Task: estimate the PBEsol result for ThSc [No. 123] (remark: doubtful).
Answer: density of states within about 0.4 eV of the Fermi energy 1.316 states/eV per atom

Q: What does r2SCAN+rVV10 give for Hf2TaNb2C5 [No. 12]?
A: The density of states within about 0.4 eV of the Fermi energy is 0.283 states/eV per atom.